Calculated properties

Task: estimate the r2SCAN result for RuCr<sub>8</sub> (space group I4/mmm).
Answer: largest atom-resolved magnetic moment 2.51 μB, J<sub>s</sub> 0.00 T, absolute DOS spin polarization at E<sub>F</sub> 0.00 % and E(lowest non-FM order) − E(FM) -253 meV per magnetic atom